Task: estimate the r2SCAN result for the (201) facet of Y2BeAl2O7 [No. 113].
Answer: surface energy 1.23 J/m2